DFT results

* ordered Ba₀.₅Ca₀.₅O (space group No. 62), cerium-for-calcium substitution: HSE06 (remark: further charges may be stable) transition level ε(+2/+1) measured from the VBM 2.20 eV, transition level ε(+2/+1) measured down from the CBM 2.07 eV, transition level ε(+1/0) measured from the VBM 4.03 eV, transition level ε(+1/0) measured down from the CBM 0.24 eV
* Na₂MgPb (space group No. 194), (0001)-oriented surface, outermost layer Na, subsurface MgPb: r²SCAN directionally averaged tensile surface stress 0.3 N/m
* BaGeSiS₄ (space group No. 11), vacant silicon site: r²SCAN+rVV10 with HSE06 band edges transition level ε(+2/+1) measured from the VBM 0.57 eV, transition level ε(+2/+1) measured down from the CBM 2.83 eV, transition level ε(+1/0) measured from the VBM 0.65 eV, transition level ε(+1/0) measured down from the CBM 2.75 eV, transition level ε(0/-2) measured from the VBM 1.77 eV, transition level ε(0/-2) measured down from the CBM 1.63 eV
* monoclinic HfO₂, tungsten-for-hafnium substitution complexed with a strontium-for-hafnium substitution: r²SCAN (remark: the host may rearrange around Sr_Hf–W_Hf(+2)) metastable transition level ε(+2/+1) measured from the VBM -0.11 eV